{"compound": "reaction CH3CH2OH* + F* → CH3CH2O* + HF* on the Mo(110) surface", "method": "harmonic transition-state theory on r2SCAN+rVV10//rev-vdW-DF2", "remark": "the same calculation in rev-vdW-DF2 missed its lab check on barriers; a lower minimum lies just before the saddle", "log10 of the forward rate constant in s⁻¹ (200 °C, per site at unit coverages)": 8.5, "log10 of the forward rate constant in s⁻¹ (300 °C, per site at unit coverages)": 9.4, "log10 of the forward rate constant in s⁻¹ (400 °C, per site at unit coverages)": 9.9}
{"compound": "reaction Ru(PhEt)(chd)* + O* → Ru(PhEt)* + cyclo[CH(O)CH2CH2CHCHCH]* on Ru(0001) precovered with 7.5 O per nm²", "system": "1.59 nm² cell, PhEt: ethylbenzene, chd: 1,3-cyclohexadiene", "method": "harmonic transition-state theory on RPBE//rev-vdW-DF2", "remark": "only an estimate, as no saddle converged; may be too fast, as any rise to the separated fragments isn't counted", "log10 of the forward rate constant in s⁻¹ (200 °C, per site at unit coverages)": -3.8, "log10 of the forward rate constant in s⁻¹ (300 °C, per site at unit coverages)": -0.7, "log10 of the forward rate constant in s⁻¹ (400 °C, per site at unit coverages)": 1.4}